Task: estimate the r²SCAN result for YGaO3 (space group R-3c).
Answer: Ga–O nearest-neighbor distance 1.96 angstrom and Y–O nearest-neighbor distance 2.22 angstrom

Task: estimate the r²SCAN result for YHf4Ru5 (space group P4/mmm).
Answer: Hf–Ru nearest-neighbor distance 2.74 angstrom and Y–Ru nearest-neighbor distance 2.96 angstrom

Q: What does r²SCAN give for YMg5Rh6 (space group Cmmm)?
A: The Mg–Rh nearest-neighbor distance is 2.67 angstrom and the Y–Rh nearest-neighbor distance is 2.77 angstrom.

Q: What does r²SCAN give for ScMgAg3 (space group Cmcm)?
A: The Mg–Ag nearest-neighbor distance is 2.85 angstrom and the Sc–Ag nearest-neighbor distance is 2.87 angstrom.

Q: What does r²SCAN give for Ca2InAlS5 (space group Cmc21)?
A: The Al–S nearest-neighbor distance is 2.20 angstrom, the In–S nearest-neighbor distance is 2.52 angstrom and the Ca–S nearest-neighbor distance is 2.83 angstrom.

Q: What does r²SCAN give for RbNaAuH3 (space group P6_3/mmc)?
A: The Au–H nearest-neighbor distance is 1.74 angstrom, the Na–H nearest-neighbor distance is 2.46 angstrom and the Rb–H nearest-neighbor distance is 3.08 angstrom.

Q: What does r²SCAN give for LaAg3Al2 (space group Cmcm)?
A: The Ag–Al nearest-neighbor distance is 2.58 angstrom and the La–Ag nearest-neighbor distance is 3.25 angstrom.

Q: What does r2SCAN+rVV10 give for C18H20Br2N4O6 (space group P-1)?
A: The C–Br nearest-neighbor distance is 1.89 angstrom.

Q: What does r²SCAN give for Sc3Ni2CuZn3 (space group P-62m)?
A: The Cu–Zn nearest-neighbor distance is 2.47 angstrom, the Ni–Zn nearest-neighbor distance is 2.59 angstrom and the Sc–Ni nearest-neighbor distance is 2.69 angstrom.

Q: What does r²SCAN give for Rb2AsO3F (space group Pnma)?
A: The As–O nearest-neighbor distance is 1.66 angstrom, the As–F nearest-neighbor distance is 1.81 angstrom, the Rb–F nearest-neighbor distance is 2.79 angstrom and the Rb–O nearest-neighbor distance is 2.82 angstrom.

Task: estimate the r²SCAN result for Ag8Ga3 (space group C2/m).
Answer: Ag–Ga nearest-neighbor distance 2.71 angstrom

Q: What does r²SCAN give for CaMgAu2Ga (space group I-4m2)?
A: The Au–Ga nearest-neighbor distance is 2.67 angstrom, the Mg–Au nearest-neighbor distance is 2.67 angstrom and the Ca–Au nearest-neighbor distance is 3.24 angstrom.

Q: What does r2SCAN+rVV10 give for Tb2TeS2 (space group Immm)?
A: The Tb–S nearest-neighbor distance is 2.72 angstrom and the Tb–Te nearest-neighbor distance is 3.06 angstrom.

Q: What does r²SCAN give for YRuRhSn (space group F-43m)?
A: The Ru–Sn nearest-neighbor distance is 2.85 angstrom, the Y–Rh nearest-neighbor distance is 2.85 angstrom and the Y–Ru nearest-neighbor distance is 2.85 angstrom.

Q: What does r2SCAN+rVV10 give for Fr2TlTaO4 (space group Imm2)?
A: The Ta–O nearest-neighbor distance is 1.84 angstrom, the Tl–O nearest-neighbor distance is 2.40 angstrom and the Fr–O nearest-neighbor distance is 2.96 angstrom.

Task: estimate the r²SCAN result for Ca2AlRhO5 (space group Cmc2_1).
Answer: Al–O nearest-neighbor distance 1.76 angstrom, Rh–O nearest-neighbor distance 2.03 angstrom and Ca–O nearest-neighbor distance 2.25 angstrom

Q: What does r²SCAN give for MgSnSiO5 (space group C2/c)?
A: The Si–O nearest-neighbor distance is 1.63 angstrom, the Mg–O nearest-neighbor distance is 1.98 angstrom and the Sn–O nearest-neighbor distance is 2.00 angstrom.

Task: estimate the r²SCAN result for Sc2Zr (space group Cmcm).
Answer: shortest Zr–Zr bond length 3.15 angstrom and Sc–Zr nearest-neighbor distance 3.18 angstrom

Q: What does r2SCAN+rVV10 give for Cd5ZnBr12 (space group C2/m)?
A: The Zn–Br nearest-neighbor distance is 2.64 angstrom and the Cd–Br nearest-neighbor distance is 2.77 angstrom.

Q: What does r2SCAN+U give for Co3AlO6 (space group C2/m)?
A: The Co–O nearest-neighbor distance is 1.80 angstrom and the Al–O nearest-neighbor distance is 1.85 angstrom.

Q: What does r²SCAN give for HfRhAl (space group Pnma)?
A: The Rh–Al nearest-neighbor distance is 2.48 angstrom and the Hf–Rh nearest-neighbor distance is 2.80 angstrom.

Q: What does r²SCAN give for SrPdZn (space group Pnma)?
A: The Pd–Zn nearest-neighbor distance is 2.66 angstrom and the Sr–Pd nearest-neighbor distance is 3.13 angstrom.

Q: What does r²SCAN give for V4CrRu5 (space group P4/mmm)?
A: The V–Ru nearest-neighbor distance is 2.47 angstrom and the Cr–Ru nearest-neighbor distance is 2.73 angstrom.

Q: What does r2SCAN+rVV10 give for InSCl (space group P2_1/c)?
A: The In–S nearest-neighbor distance is 2.49 angstrom and the In–Cl nearest-neighbor distance is 2.65 angstrom.

Q: What does r²SCAN give for HfZr3P4 (space group P3m1)?
A: The Hf–P nearest-neighbor distance is 2.56 angstrom and the Zr–P nearest-neighbor distance is 2.58 angstrom.

Q: What does r²SCAN give for Pd8Au2B (space group Imm2)?
A: The Pd–B nearest-neighbor distance is 2.11 angstrom and the Pd–Au nearest-neighbor distance is 2.75 angstrom.

Q: What does r²SCAN give for MnPt4 (space group C2/m)?
A: The Mn–Pt nearest-neighbor distance is 2.73 angstrom and the shortest Pt–Pt bond length is 2.73 angstrom.

Q: What does r²SCAN give for Ca5In2Ga2 (space group Cmce)?
A: The shortest Ga–Ga bond length is 2.42 angstrom, the Ca–Ga nearest-neighbor distance is 3.13 angstrom and the Ca–In nearest-neighbor distance is 3.23 angstrom.

Q: What does r²SCAN give for MgInSn4 (space group C2/m)?
A: The shortest Sn–Sn bond length is 3.03 angstrom, the In–Sn nearest-neighbor distance is 3.08 angstrom and the Mg–Sn nearest-neighbor distance is 3.09 angstrom.

Q: What does r2SCAN+rVV10 give for RbAgTe (space group Pmma)?
A: The Ag–Te nearest-neighbor distance is 2.65 angstrom and the Rb–Ag nearest-neighbor distance is 3.74 angstrom.

Q: What does r2SCAN+rVV10 give for Cs4RbKAs2 (space group P-6m2)?
A: The K–As nearest-neighbor distance is 3.45 angstrom, the Rb–As nearest-neighbor distance is 3.45 angstrom and the shortest Cs–Cs bond length is 3.78 angstrom.

Q: What does r²SCAN give for CaFe2AsN (space group Cmcm)?
A: The Fe–N nearest-neighbor distance is 1.82 angstrom, the Fe–As nearest-neighbor distance is 2.43 angstrom and the Ca–N nearest-neighbor distance is 2.59 angstrom.